Calculated properties

compound  symmetry  case  theory  result
SrCoSi  P4/nmm  -  r2SCAN+rVV10  volume 22.5 Å³ per atom
TiTa  P4/mmm  neutral vacancy on the Ta sublattice (14-fold site), 32-atom cell, Ti-rich  r2SCAN+SOC  defect formation energy 2.21 eV
V2Pt  I4/mmm  (101) surface, 12.9 Å film  r2SCAN meta-GGA  mean distance to the nearest neighbour 2.537 Å; distance between the film's outermost nuclei 11.35 Å; shortest distance between two atoms 2.378 Å
SrTe3  P-421m  -  mTASK  computed band gap 1.29 eV